First-principles data

With r²SCAN+U, we obtain for Ni$_{37}$Os$_{2}$O$_{40}$ (space group P$\bar{1}$, #2) a bulk elastic modulus of 206 GPa.
Calculations on CaCo$_{7}$Al$_{16}$O$_{32}$ (space group P$\bar{4}$3m, #215) with r²SCAN+U yield a bulk elastic modulus of 206 GPa.